crystal	symmetry	case	functional	remark	result
C	Fd-3m	interstitial C, charge -1, spin 1/2, about C2v symmetry, nucleus: C with 4 C at 1.52 to 1.55 Å, 2.45 Å from the atom with the most spin, mean of 2 alike	HSE06	-	isotropic ¹³C hyperfine coupling constant 15.7 MHz; dipolar ¹³C hyperfine coupling constant T (A∥ = a_iso + 2T) 1.21 MHz; spin-up minus spin-down electron count in the atom's Voronoi cell 0.004 electrons; PAW-sphere s spin population of the atom 0.002 electrons; p-orbital spin population in the atom's PAW sphere 0.001 electrons
4H-SiC	P63mc	interstitial Ni, 4H polytype, charge +2, spin 1, about C3v symmetry, nucleus: C with 4 Si at 1.88 to 1.90 Å, 5.0 Å from the atom with the most spin, mean of 6 alike	DD-PBE0 on HSE06 geometries	-	isotropic ¹³C hyperfine coupling constant 1.61 MHz; dipolar ¹³C hyperfine coupling constant T (A∥ = a_iso + 2T) 0.33 MHz; spin-up minus spin-down electron count in the atom's Voronoi cell 0.005 electrons
beta-gallia	C2/m	interstitial carbon atom (C_i), charge +3, spin 1/2, about Cs symmetry, nucleus: C with 3 O at 1.35 to 1.37 Å, part of the defect and with the most spin	PBEsol on HSE06 geometries	this charge is never the stable one	isotropic ¹³C hyperfine coupling constant 273 MHz; dipolar ¹³C hyperfine coupling constant T (A∥ = a_iso + 2T) 52.0 MHz; spin-up minus spin-down electron count in the atom's Voronoi cell 0.477 electrons
elemental silicon	-	defect pair of a substitutional antimony dopant and an interstitial carbon atom (Sb_Si–C_i), charge 0, spin 1/2, about Cs symmetry, nucleus: C with 3 Si at 1.77 to 1.80 Å, part of the defect, 1.77 Å from the atom with the most spin	DD-PBE0 on HSE06 geometries	rough, as it's sensitive to the k-mesh	isotropic ¹³C hyperfine coupling constant 1.50 MHz; dipolar ¹³C hyperfine coupling constant T (A∥ = a_iso + 2T) 1.47 MHz
h-boron nitride	-	carbon at the nitrogen position (C_N), at the measured lattice, charge 0, spin 1/2, about D3h symmetry, nucleus: C with 3 B at 1.51 Å, part of the defect and with the most spin	HSE06	-	isotropic ¹³C hyperfine coupling constant 28.5 MHz; dipolar ¹³C hyperfine coupling constant T (A∥ = a_iso + 2T) 54.7 MHz; spin-up minus spin-down electron count in the atom's Voronoi cell 0.614 electrons; PAW-sphere s spin population of the atom 0.014 electrons; p-orbital spin population in the atom's PAW sphere 0.303 electrons
alpha-aluminium oxide	R-3c	defect pair of carbon at the oxygen position and nitrogen at the oxygen position (C_O–N_O), charge 0, spin 1/2, about C1 symmetry, nucleus: C with 1 N at 1.54 Å and 3 Al at 1.94 to 2.04 Å, part of the defect and with the most spin	HSE06	-	isotropic ¹³C hyperfine coupling constant 49.4 MHz; dipolar ¹³C hyperfine coupling constant T (A∥ = a_iso + 2T) 61.4 MHz; spin-up minus spin-down electron count in the atom's Voronoi cell 0.624 electrons; PAW-sphere s spin population of the atom 0.018 electrons; p-orbital spin population in the atom's PAW sphere 0.333 electrons
monoclinic hafnium dioxide	-	defect pair of carbon at the oxygen position and carbon at the oxygen position (C_O–C_O), charge +1, spin 1/2, on the O site with 3 Hf at a mean 2.08 Å and the O site with 3 Hf at a mean 2.08 Å, about C1 symmetry, nucleus: C with 1 C at 1.30 Å and 3 Hf at 2.29 to 2.62 Å, part of the defect and with the most spin	r2SCAN on HSE06 geometries	in a test radical the isotropic part was over 25% off the all-electron value	isotropic ¹³C hyperfine coupling constant 14.4 MHz; dipolar ¹³C hyperfine coupling constant T (A∥ = a_iso + 2T) 22.6 MHz
beta-trisilicon tetranitride	-	carbon at the nitrogen position (C_N), charge 0, spin 1/2, on the N site with 3 Si at a mean 1.73 Å, about C3h symmetry, nucleus: C with 3 Si at 1.81 Å, part of the defect and with the most spin	r2SCAN on HSE06 geometries	in a test radical the isotropic part was over 25% off the all-electron value	isotropic ¹³C hyperfine coupling constant 106 MHz; dipolar ¹³C hyperfine coupling constant T (A∥ = a_iso + 2T) 66.7 MHz